DFT results

r2SCAN molecular dynamics predicts that the S primary knock-on atom (PKA) in WS2 (2H stacking, PKA with 3 bonded W, 150-atom cell, 0 K, lattice from r2SCAN+rVV10, launched along [-1 0.24 0.76 0.03] (38° from a bonded neighbour), path 0.9 Å from the S atom 3.0 Å in front) (remark: not checked against measurements) has a minimum recoil energy to leave any persistent lattice defect of 19.7 eV and an Ed (Frenkel defect, not necessarily of the primary knock-on atom) of 19.7 eV.